DFT results

DFT-PBEsol predicts that Ba3HfTi2O9 (space group No. 123) (under 15 GPa) has a mean electron mass of 0.58 m_e.
vdW-DF-cx predicts that Ba2ZrTiO6 (space group No. 25) (biaxially strained by -0.5% in the (010) plane) has a mean electron mass of 0.69 m_e.
DFT-PBE predicts that Mg4SnN4 (space group No. 215) has a mean electron mass of 0.11 m_e.
PBE+D3 predicts that 3R β-CuCNS (space group R3m) has a mean electron mass of 1.39 m_e.
DFT-PBEsol predicts that TiRuTe (space group F-43m) (+4.5% biaxial strain in the (111) plane, other dimensions held) (remark: doubtful) has a mean electron mass of 0.36 m_e.
DFT-PBE gives an atomically thin sheet of Hf3S4Se2 (strained -0.75% along both in-plane axes) (remark: doubtful) a mean electron mass of 0.39 m_e.
PBE+D3(BJ) predicts that As4S3Te3 (space group No. 160) (remark: doubtful: the gap is so narrow that the bands may be inverted) has a mean electron mass of 0.23 m_e.
DFT-PBE gives YTaO4 (space group P21) (+2.25% shear strain between [001] and [010]) a mean electron mass of 1.34 m_e.
TPSS gives InScZnO4 (space group No. 160) a mean electron mass of 0.27 m_e.
AM05 predicts that NaCuRe2O8 (space group No. 82) (remark: doubtful) has a mean electron mass of 4.07 m_e.
DFT-PBE gives Y4AsO4Cl (space group C2/m) a mean electron mass of 0.39 m_e.
DFT-PBEsol predicts that ScGaN2 (space group No. 166) (+1.5% uniaxial deformation along [0001], cell otherwise fixed) has a mean electron mass of 0.50 m_e.
PBE+D3(BJ) gives W3MoS4Se4 (space group No. 8) (biaxially strained by -1.6% in the (100) plane) (remark: doubtful) a mean electron mass of 0.48 m_e.
PBE+D3(BJ) predicts that Al4TeSeS2 (space group No. 156) (+3% [11-20] uniaxial strain) (remark: doubtful: the gap is so narrow that the bands may be inverted) has a mean electron mass of 0.57 m_e.
DFT-r2SCAN gives 33R-carborundum (-3% [11-20] uniaxial strain) a mean electron mass of 0.46 m_e. As measured, unstrained SiC (α, wurtzite, P63mc) has an electron mass of 0.6 m_e.
rev-vdW-DF2 gives Mo3WSe8 (space group No. 44) (remark: doubtful) a mean electron mass of 0.55 m_e.
DFT-PBE gives lithium tetrathiophosphate (space group No. 121) (biaxially strained by +0.75% in the (110) plane) (remark: doubtful) a mean electron mass of 1.12 m_e.
DFT-PBE gives WMo3S6Se2 (space group No. 8) (remark: doubtful) a mean electron mass of 0.59 m_e.
DFT-r2SCAN predicts that lead zirconate titanate 50/50 (space group No. 123) (same cell size and shape as Ba2ZrTiO6) (remark: doubtful) has a mean electron mass of 0.84 m_e.
PBE+D3(BJ) gives Hf3ZrS5Se3 (space group No. 6) (+3% [100] uniaxial strain) a mean electron mass of 0.48 m_e.
LDA+SOC predicts that BeZnSeTe (space group P3m1) has a mean electron mass of 0.19 m_e.
DFT-PBE predicts that ScGaZnO4 (space group No. 160) (-3% [11-20] uniaxial strain) has a mean electron mass of 0.33 m_e.
DFT-r2SCAN predicts that Sc3AlIn2N6 (space group P31m) has a mean electron mass of 0.25 m_e.
DFT-r2SCAN predicts that Ba3HfSn2O9 (space group No. 123) has a mean electron mass of 0.28 m_e.
AM05 gives rorisite (CaFCl) (space group P4/nmm) (+2.4% biaxial strain in the (100) plane) a mean electron mass of 0.83 m_e.
DFT-r2SCAN predicts that Pb3Hf2ZrO9 (space group No. 123) (remark: doubtful) has a mean electron mass of 0.29 m_e.
DFT-PBE gives ZnGeCl6 (space group No. 148) a mean electron mass of 0.54 m_e.
DFT-PBEsol gives magnesium chromate(VI) (space group No. 63) (+2% uniaxial deformation along [001], cell otherwise fixed) a mean electron mass of 2.65 m_e.
DFT-PBE gives K3P (space group P63/mmc) (remark: doubtful: the gap is so narrow that the bands may be inverted) a mean electron mass of 0.11 m_e.
DFT-PBEsol gives pyrochlore Y2Mn2O7 (-2.25% uniaxial deformation along [001], cell otherwise fixed) a mean electron mass of 1.11 m_e.
DFT-PBE gives MgGeO2 (space group No. 99) a mean electron mass of 0.73 m_e.
rev-vdW-DF2 predicts that Ge3Si3N8 (space group Pm) (+1% uniaxial strain along [001]) has a mean electron mass of 0.37 m_e.